Pd-doped Σ13 (510)[001] symmetric tilt grain boundary in bcc Mo, substituting for Mo 1.3 Å from the boundary plane, one solute atom per 0.76 nm²; DFT-r2SCAN (remark: this method missed its lab check); segregation energy from a substitutional site in bulk Mo (negative if bound) -0.90 eV